First-principles data

BaSrPtGe in R3m, (11-20) surface, 6.6 Å film by HSE12s => work function Φ 2.8 eV
Ca$_4$AlSn$_3$ in I4/mcm, (101) surface plane, film thickness 13.3 Å by DFT-LDA => work function Φ 3.4 eV
Si$_2$CGe in Cm, (010) surface plane, film thickness 5.0 Å by GGA-PBEsol => work function Φ 4.4 eV
Mg$_7$In$_2$ in P$\bar{3}$1m, (11$\bar{2}$0) surface plane, film thickness 8.3 Å by PBEsol+D3(BJ) (remark: doubtful: the cells may differ in a second way, such as a distortion that only some of them made, so their differences needn't come from the stated change) => work function Φ 3.7 eV
Ag$_3$Sn in Imm2, (100) surface plane, film thickness 7.8 Å by DFT-LDA => work function Φ 4.2 eV
K2NbCl6 in P-3m1, (0001) surface, 11.3 Å film by DFT-LDA => work function Φ 4.3 eV
Li, (0001)-cut slab, approximately 15 Å thick, with Mg on the outermost Li sites by TASK => work function Φ 3.8 eV
YHfNi2Al4 in Amm2, (010) surface, 8.1 Å film by AM05 => work function Φ 3.8 eV